Computed values

We ran AM05 on Hg substituting for Ga in D03 Fe3Ga (Fm-3m) (25% Hg) and found that its net spin moment of the cell is 24.86 μB and its largest spin moment on one atom is 2.460 μB.
We ran DFT-LDA on Pd substituting for Ta (site 1 of 2) in BiTaO4 (P-1) (1 in 4) (remark: doubtful: the moment doesn't fit the electron count, so bands are partly filled on this k-mesh) and found that its net spin moment of the cell is 0.589 μB and its largest spin moment on one atom is 0.112 μB.
When Hg substituting for In (site 1 of 2) in monoclinic InVO4 (C2/m) (1 in 4) is calculated with r²SCAN, the net spin moment of the cell is 1 μB and the largest spin moment on one atom is 0.172 μB.
When H_O (next to 2 Sc and 1 Ta) in wolframite-type O4ScTa (1 in 16) is calculated with GGA-PBEsol, the net spin moment of the cell is 1 μB.
We ran GGA-PBEsol on V_Ge^0 (site 2 of 2) in GeSi5 (R3) (48-atom cell) (remark: doubtful) and found that its net spin moment of the cell is 0.210 μB and its largest spin moment on one atom is 0.017 μB.
We ran r²SCAN on Fe substituting for Ge (site 1 of 2) in GeS2 (Fdd2) (1 in 12) (remark: doubtful: it relaxed to a cell whose proportions differ from the given one's by over 8%) and found that its net spin moment of the cell is 4 μB and its largest spin moment on one atom is 3.230 μB.
When v_O^0 (next to 2 Ti and 2 V) in vanadium hafnium titanium oxide (V4HfTiO10) (Amm2) (48-atom cell) is calculated with r²SCAN, the net spin moment of the cell is 24 μB and the largest spin moment on one atom is 1.614 μB.
When Ir_Mg in beta-Mg2Si (1 in 32) is calculated with r²SCAN (remark: doubtful: the moment doesn't fit the electron count, so bands are partly filled on this k-mesh), the net spin moment of the cell is 1.889 μB and the largest spin moment on one atom is 0.548 μB.
We ran rMS-RPBEl on V_In^0 in cesium sodium indium hydride (Cs2NaInH6) (Fm-3m) (40-atom cell) (remark: doubtful: the moment doesn't fit the electron count, so bands are partly filled on this k-mesh) and found that its net spin moment of the cell is 0.753 μB and its largest spin moment on one atom is 0.069 μB.
When Fe_Cr in CCrHfN (Cm) (1 in 8) is calculated with GGA-PBEsol (remark: doubtful: the moment doesn't fit the electron count, so bands are partly filled on this k-mesh), the net spin moment of the cell is 2.9 μB and the largest spin moment on one atom is 1.887 μB.
We ran BEEF-vdW on V_Fe^0 in FeGe2NaO6 (C2/c) (40-atom cell) (remark: not the ground state) and found that its net spin moment of the cell is 9.999 μB and its largest spin moment on one atom is 3.864 μB.
When V_N^0 (next to 3 In, 2 Sc and 1 Y) in yttrium scandium indium nitride (YScIn2N4) (P2/m) (32-atom cell) is calculated with rev-vdW-DF2 (remark: doubtful), the net spin moment of the cell is 0.326 μB and the largest spin moment on one atom is 0.030 μB.